Computed values

[DFT (r2SCAN)] 4H-carborundum, Pt hopping between interstitial positions, path: the lowest for long-range travel within one plane, charge +2 (remark: a rival form or path lies close; not checked against measurements): migration volume (positive if pressure raises the barrier) = -0.2 Å^3, dE_m/dε for in-plane biaxial strain, (001) plane (ε > 0 in tension) = 80 meV/%, min. dE_m/dε over orientations (uniaxial stress ∥ [100], tensile ε > 0) = -22 meV/%, maximum strain derivative of the migration barrier over orientations, uniaxial stress along [100] (tensile strain positive) = 141 meV/%